Calculated properties

Formula  Space group  System  Method  Remark  E<sub>f</sub> [eV]
zirconium nickel sulfide Zr<sub>4</sub>NiS<sub>8</sub>  C2/m, monoclinic  neutral sulfur vacancy (site 3 of 3), 26-atom cell, from the pure elements  BEEF-vdW  doubtful: it includes the strain energy of another functional's geometry  3.35
ClCuH₃N  I2₁3, No. 199  neutral V_{Cl} defect, supercell size: 48 atoms, reference: pure elements  hybrid DFT (HSE06)  doubtful: it includes the strain energy of another functional's geometry  3.89
Y<sub>3</sub>Cu<sub>2</sub>In<sub>3</sub> intermetallic  P31m, trigonal  neutral antisite copper on the indium sublattice, 24-atom cell, from the pure elements  DFT (PBEsol)  -  0.98
La<sub>3</sub>Ru<sub>2</sub>Zn<sub>9</sub> intermetallic  C2/m, monoclinic  neutral interstitial lanthanum, 28-atom cell, from the pure elements  DFT (PBEsol)  -  1.98
sodium rhodium selenide NaRhSe<sub>2</sub>  R-3m, rhombohedral  neutral antisite rhodium on the selenium sublattice, 28-atom cell, from the pure elements  AM05  doubtful: it includes the strain energy of another functional's geometry  3.38
CdPb<sub>5</sub>Se<sub>3</sub>Te<sub>3</sub>  P1, triclinic  neutral antisite cadmium on the tellurium sublattice (next to 6 Pb), 24-atom cell, from the pure elements  DFT (PBEsol)  -  2.05
HfZr3Ti4N4  Pm  neutral N vacancy (next to 4 Ti and 2 Zr), 24-atom cell, from the pure elements  DFT (PBEsol)  -  4.60
ordered Cd<sub>0.125</sub>Hg<sub>0.75</sub>Zn<sub>0.125</sub>Se  P-42m, tetragonal  neutral mercury vacancy (site 3 of 3), 32-atom cell, from the pure elements  DFT (PBEsol)  -  2.03
VMn<sub>2</sub>Al<sub>5</sub> intermetallic  I4/mmm, tetragonal  neutral hydrogen at an interstitial site, 32-atom cell, from the pure elements  DFT (r2SCAN)  doubtful  0.60
BaRhIrSn<sub>2</sub> intermetallic  P4/nmm, tetragonal  neutral antisite tin on the rhodium sublattice, 30-atom cell, from the pure elements  r²SCAN+SOC  doubtful: it includes the strain energy of another functional's geometry  1.12
TiNi<sub>2</sub>Al intermetallic  P6<sub>3</sub>/mmc, hexagonal  neutral antisite titanium on the nickel sublattice, 32-atom cell, from the pure elements  DFT (PBEsol)  -  2.06
GeNi<sub>3</sub>PdSi<sub>3</sub>  R3, rhombohedral  neutral nickel vacancy, 32-atom cell, from the pure elements  r²SCAN-L  doubtful: it includes the strain energy of another functional's geometry  0.43
YPd5Sn  P4/mmm  neutral Y-on-Sn antisite, 28-atom cell, from the pure elements  DFT (r2SCAN)  -  0.52
Mo5CuAl2  P-4m2  neutral Al vacancy, 32-atom cell, from the pure elements  r²SCAN+SOC  doubtful: it includes the strain energy of another functional's geometry  3.38
ordered Ga<sub>0.625</sub>Al<sub>0.375</sub>P  Cm, monoclinic  neutral phosphorus vacancy (site 5 of 8), 32-atom cell, from the pure elements  DFT-LDA  doubtful: it includes the strain energy of another functional's geometry  3.29
Ca<sub>6</sub>Zn<sub>5</sub>Sn intermetallic  Immm, orthorhombic  neutral carbon at an interstitial site, 24-atom cell, from the pure elements  BEEF-vdW  doubtful: it includes the strain energy of another functional's geometry  1.20
Al<sub>4</sub>As<sub>4</sub>In<sub>3</sub>Sb<sub>3</sub>  P1, triclinic  neutral antisite antimony on the indium sublattice (next to 4 Sb), 42-atom cell, from the pure elements  vdW-DF3-opt1  doubtful: it includes the strain energy of another functional's geometry  1.30
Fe2GaAl  P4/mmm  neutral Al vacancy, 32-atom cell, from the pure elements  DFT (r2SCAN)  doubtful: it includes the strain energy of another functional's geometry  0.65
Ta5GaB2  Fmmm  neutral Ga vacancy, 32-atom cell, from the pure elements  vdW-DF-cx  doubtful: it includes the strain energy of another functional's geometry  4.17
Ta2Pd9Au  P4/mmm  neutral Pd vacancy (site 4 of 4), 24-atom cell, from the pure elements  PET-MAD-S 1.6 (machine-learned potential)  -  2.09
Sc<sub>3</sub>Rh<sub>2</sub>Ag intermetallic  P4/mmm, tetragonal  neutral silver vacancy, 24-atom cell, from the pure elements  r²SCAN+SOC  doubtful  1.19
AlAs<sub>2</sub>Ga<sub>5</sub>Sb<sub>4</sub>  Pm, monoclinic  neutral interstitial antimony, 24-atom cell, from the pure elements  hybrid DFT (HSE06)  doubtful: it includes the strain energy of another functional's geometry  3.63
titanium indium antimonide Ti<sub>5</sub>In<sub>2</sub>Sb  I4/mmm, tetragonal  neutral antisite antimony on the indium sublattice, 32-atom cell, from the pure elements  DFT (r2SCAN)  -  -0.20
yttrium scandium zirconium antimonide YSc<sub>2</sub>ZrSb<sub>2</sub>  I4mm, tetragonal  neutral zirconium vacancy, 30-atom cell, from the pure elements  TM  doubtful: it includes the strain energy of another functional's geometry  2.11